DFT results

| compound | functional | remark | formation energy relative to Mo(s), CH4(g), H2O(g) and H2(g) [eV] |
|---|---|---|---|
| Mo(110) with adsorbed MoH(CO)3 | optB88-vdW//rev-vdW-DF2 | the same calculation in rev-vdW-DF2 missed its lab check | 2.12 |